{"formula": "Ta3V2N5", "sg": "No. 187", "xc": "PBEsol+DMFT", "maximum long-time d-shell magnetic moment in the paramagnetic phase [μB]": 0.000, "largest instantaneous d-shell magnetic moment [μB]": 1.681}
{"formula": "L12 TiAl3", "xc": "PBEsol+DMFT", "maximum long-time d-shell magnetic moment in the paramagnetic phase [μB]": 0.177, "largest instantaneous d-shell magnetic moment [μB]": 1.656}
{"formula": "Fe7Ni3", "sg": "No. 12", "case": "(100) slab, thickness t = 6.3 Å", "xc": "PBEsol+DMFT", "maximum long-time d-shell magnetic moment in the paramagnetic phase [μB]": 2.622, "largest instantaneous d-shell magnetic moment [μB]": 2.820}
{"formula": "MnCo3Al4", "sg": "P4/mmm", "xc": "PBEsol+DMFT", "maximum long-time d-shell magnetic moment in the paramagnetic phase [μB]": 2.248, "largest instantaneous d-shell magnetic moment [μB]": 2.763}
{"formula": "B20 PdAl", "case": "Fe incorporated on the Al sublattice, site fraction 1/16", "xc": "PBEsol+DMFT", "maximum long-time d-shell magnetic moment in the paramagnetic phase [μB]": 2.822, "largest instantaneous d-shell magnetic moment [μB]": 2.945}
{"formula": "CrPd6Ga", "sg": "No. 123", "case": "Pt incorporated on the Pd sublattice (next to 4 Cr and 8 Pd), site fraction 1/24", "xc": "PBEsol+DMFT", "maximum long-time d-shell magnetic moment in the paramagnetic phase [μB]": 3.950, "largest instantaneous d-shell magnetic moment [μB]": 4.107}
{"formula": "TiTaV2O6", "sg": "No. 146", "xc": "PBEsol+DMFT", "maximum long-time d-shell magnetic moment in the paramagnetic phase [μB]": 2.665, "largest instantaneous d-shell magnetic moment [μB]": 2.829}
{"formula": "full-Heusler Co2FeSi", "case": "Sn incorporated on the Fe sublattice, 25% Sn doping", "xc": "PBEsol+DMFT", "maximum long-time d-shell magnetic moment in the paramagnetic phase [μB]": 2.462, "largest instantaneous d-shell magnetic moment [μB]": 2.675}
{"formula": "Fe2RhPd", "sg": "No. 123", "case": "neutral vacancy on the Pd sublattice, calculated in a cell of 32 atoms", "xc": "PBEsol+DMFT", "maximum long-time d-shell magnetic moment in the paramagnetic phase [μB]": 2.771, "largest instantaneous d-shell magnetic moment [μB]": 2.940}
{"formula": "ordered Ga0.875Al0.125As", "sg": "No. 42", "case": "Ti incorporated on the Ga sublattice (site 1 of 3), site fraction 1/21", "xc": "PBEsol+DMFT", "maximum long-time d-shell magnetic moment in the paramagnetic phase [μB]": 1.012, "largest instantaneous d-shell magnetic moment [μB]": 1.616}
{"formula": "V15Rh", "sg": "Pm-3m", "case": "neutral Rh-on-V antisite (site 2 of 4), 32-atom cell", "xc": "PBEsol+DMFT", "maximum long-time d-shell magnetic moment in the paramagnetic phase [μB]": 0.387, "largest instantaneous d-shell magnetic moment [μB]": 1.919}
{"formula": "RhPdNiAl", "sg": "No. 216", "case": "(110) slab, thickness t = 6.3 Å", "xc": "PBEsol+DMFT", "maximum long-time d-shell magnetic moment in the paramagnetic phase [μB]": 0.845, "largest instantaneous d-shell magnetic moment [μB]": 1.133, "quasiparticle mass enhancement 1/Z": 6.680}
{"formula": "MnFe4PdNi4", "sg": "No. 99", "case": "Mo incorporated on the Fe sublattice (site 1 of 4), 25% Mo doping", "xc": "PBEsol+DMFT", "maximum long-time d-shell magnetic moment in the paramagnetic phase [μB]": 3.357, "largest instantaneous d-shell magnetic moment [μB]": 3.547}
{"formula": "corundum-type Ti2O3", "sg": "R-3c", "case": "Au substituting for Ti, 6.25% Au", "xc": "PBEsol+DMFT", "maximum long-time d-shell magnetic moment in the paramagnetic phase [μB]": 0.564, "largest instantaneous d-shell magnetic moment [μB]": 1.411}
{"formula": "Rh3PtGa2", "sg": "P2/m", "xc": "PBEsol+DMFT", "maximum long-time d-shell magnetic moment in the paramagnetic phase [μB]": 0.080, "largest instantaneous d-shell magnetic moment [μB]": 1.227}
{"formula": "CaRuCoSi2", "sg": "No. 119", "case": "(100) slab, thickness t = 6.0 Å", "xc": "PBEsol+DMFT", "maximum long-time d-shell magnetic moment in the paramagnetic phase [μB]": 0.492, "largest instantaneous d-shell magnetic moment [μB]": 1.413, "quasiparticle mass enhancement 1/Z": 1.405}
{"formula": "Mo3VSeTe7", "sg": "No. 156", "xc": "PBEsol+DMFT", "maximum long-time d-shell magnetic moment in the paramagnetic phase [μB]": 0.763, "largest instantaneous d-shell magnetic moment [μB]": 2.002}
{"formula": "TiAgIn", "sg": "No. 12", "case": "(100) slab, thickness t = 21.4 Å", "xc": "PBEsol+DMFT", "maximum long-time d-shell magnetic moment in the paramagnetic phase [μB]": 0.821, "largest instantaneous d-shell magnetic moment [μB]": 1.812, "quasiparticle mass enhancement 1/Z": 1.675}
{"formula": "SnCo3Ge2", "sg": "No. 191", "xc": "PBEsol+DMFT", "maximum long-time d-shell magnetic moment in the paramagnetic phase [μB]": 0.072, "largest instantaneous d-shell magnetic moment [μB]": 1.364}
{"formula": "Ba3La6CoCu2", "sg": "No. 162", "xc": "PBEsol+DMFT", "maximum long-time d-shell magnetic moment in the paramagnetic phase [μB]": 0.056, "largest instantaneous d-shell magnetic moment [μB]": 1.398, "quasiparticle mass enhancement 1/Z": 1.009}
{"formula": "LiCrP2O7", "sg": "No. 4", "case": "neutral vacancy on the O sublattice (site 1 of 7), calculated in a cell of 44 atoms", "xc": "PBEsol+DMFT", "maximum long-time d-shell magnetic moment in the paramagnetic phase [μB]": 3.033, "largest instantaneous d-shell magnetic moment [μB]": 3.165}
{"formula": "B2 MnRh", "case": "neutral vacancy on the Rh sublattice, calculated in a cell of 32 atoms", "xc": "PBEsol+DMFT", "maximum long-time d-shell magnetic moment in the paramagnetic phase [μB]": 3.803, "largest instantaneous d-shell magnetic moment [μB]": 3.930}
{"formula": "BaCrP2O7", "sg": "No. 2", "case": "Au incorporated on the Cr sublattice, site fraction 1/4", "xc": "PBEsol+DMFT", "maximum long-time d-shell magnetic moment in the paramagnetic phase [μB]": 3.940, "largest instantaneous d-shell magnetic moment [μB]": 3.979}
{"formula": "hexagonal AgNiO2", "sg": "No. 194", "xc": "PBEsol+DMFT", "maximum long-time d-shell magnetic moment in the paramagnetic phase [μB]": 1.089, "largest instantaneous d-shell magnetic moment [μB]": 1.543}